At the hybrid DFT (HSE06) level, antimony selenide iodide (SbSeI) (R-3m) shows a calculated electronic band gap of 1.29 eV. In the lab, SbSeI (Pnma) shows a band gap of 1.7 eV (single crystal, indirect).